First-principles data

Formula  Space group  Theory  Alloy formation enthalpy from the P312 parent compounds RbLiSnCl6 and RbLiSnBr6 [meV atom⁻¹]
RbLiSnBr5Cl  P1, #1  HSE06  0.229